OFR2 run on cubic GaCuPtSc (No. 216) (remark: doubtful: it includes the strain energy of another functional's geometry) finished: formation energy = -0.70 eV atom⁻¹
DFT-r2SCAN run on orthorhombic SnHfCd2Cu4S8 (No. 38), -1.6% uniaxial strain along [100] finished: V/N = 21.0 Å3/atom
MS-PBEl run on tetragonal Pt3Co (No. 139) (remark: doubtful: it includes the strain energy of another functional's geometry) finished: formation energy = -0.14 eV atom⁻¹
DFT-PBEsol run on rhombohedral Ru4Hf3Sb (No. 166) finished: V/N = 16.4 Å3/atom